{"compound": "LaScPt2Ge2", "space_group": "P-3m1", "method": "PET-OMAD-S (machine-learned potential)", "E_form [eV per atom]": -1.14}